Simulation summary

Q: What does PBE+D3(BJ) give for W2Mo2S5Se3 [Cm]?
A: The direction-averaged hole mass m_h (harmonic mean) is 0.769 m0.

Q: What does PBEsol+D3 give for TlAlPAs [No. 25] (remark: doubtful: the gap is so narrow that the bands may be inverted)?
A: The direction-averaged hole mass m_h (harmonic mean) is 0.061 m0.

Q: What does RPBE give for silicon dioxide [No. 9] (6 GPa) (remark: doubtful)?
A: The direction-averaged hole mass m_h (harmonic mean) is 2.965 m0.

Q: What does RPBE give for ordered In0.5Ga1.5O3 [No. 8] (remark: doubtful)?
A: The direction-averaged hole mass m_h (harmonic mean) is 0.661 m0.

Task: estimate the PBE+D3 result for CdBiO2Cl [No. 11] (-1% strain applied along the [001] axis) (remark: doubtful).
Answer: direction-averaged hole mass m_h (harmonic mean) 1.421 m0

Q: What does LDA give for Sr2HfPbO6 [Fm-3m] (remark: doubtful)?
A: The direction-averaged hole mass m_h (harmonic mean) is 1.194 m0.

Q: What does LDA give for Sn2PtS5Se [No. 156] (+0.5% strain applied along the [0001] axis) (remark: doubtful)?
A: The direction-averaged hole mass m_h (harmonic mean) is 1.178 m0.

Q: What does r²SCAN give for Ga4Al2P3As3 [No. 156] (+0.5% strain applied along the [11-20] axis)?
A: The direction-averaged hole mass m_h (harmonic mean) is 0.270 m0, the elastic strain energy is 0.204 meV atom⁻¹ and the σ_uniaxial (tensile > 0) is 0.664 GPa.

Q: What does RPBE give for Ca2ScTaO6 [No. 87] (remark: doubtful)?
A: The direction-averaged hole mass m_h (harmonic mean) is 0.840 m0.

Task: estimate the PBE result for Sr2HfTiO6 [No. 25] (+2% strain applied along the [010] axis) (remark: doubtful).
Answer: direction-averaged hole mass m_h (harmonic mean) 1.435 m0

Task: estimate the mBJ result for Ba3HfTi2O9 [P-3m1] (remark: doubtful).
Answer: direction-averaged hole mass m_h (harmonic mean) 1.395 m0

Q: What does rVV10+U give for KLaSn2O6 [P4/mmm] (remark: doubtful)?
A: The direction-averaged hole mass m_h (harmonic mean) is 2.016 m0.

Task: estimate the PBEsol result for ordered KCl0.5Br0.5 [No. 12] (shear strain of +2.25% between the [100] and [010] directions).
Answer: direction-averaged hole mass m_h (harmonic mean) 1.563 m0, elastic strain energy 0.773 meV atom⁻¹ and shear stress τ 0.338 GPa

Task: estimate the PBE result for ordered Ge1.5Si1.5N4 [No. 174] (remark: doubtful).
Answer: direction-averaged hole mass m_h (harmonic mean) 4.410 m0

Task: estimate the PBE result for KLaTi2O6 [No. 38] (shear strain of +2.25% between the [100] and [001] directions) (remark: doubtful).
Answer: direction-averaged hole mass m_h (harmonic mean) 1.293 m0

Task: estimate the LDA result for Ca3Ga2O5Cl2 [No. 139].
Answer: direction-averaged hole mass m_h (harmonic mean) 1.397 m0